Simulation summary

| Compound | Space group | System | Functional | Result |
|---|---|---|---|---|
| ordered Ba0.75Ca0.25 | Fm-3m | lattice fixed to that of Ba3Sr | PBEsol | electronic DOS in a window of about ±0.2 eV centered on the Fermi energy 1.658 states/eV per atom; isotropically averaged Drude plasma energy 2.351 eV; mean ρ0 × λ over crystal directions 25.19 10⁻¹⁶ Ω m² |
| Y4CuZn | P4/mmm | - | MACE-MPA-0 (machine-learned potential) | lowest optical-branch frequency at the BZ center (negative for an imaginary mode) 57.90 cm⁻¹ |